Computed values

We ran r2SCAN+rVV10 on the band of the Si-O stretch of OH bonded to Hf and Si (one mode per cell) at the reacting site before the step O-HfCl3* + H2O2 → O-HfCl2(OOH)* + HCl (earlier: HfCl4 binds at O-H and loses Cl as HCl) on α-cristobalite SiO₂(101) surface with 4.9 single silanol groups per nm² (1.6 nm² cell) and found that its mean length of the stretching bonds is 1.675 Å and its Cartesian force constant between the bond's two atoms (along the bond) is 18.7 eV/Å².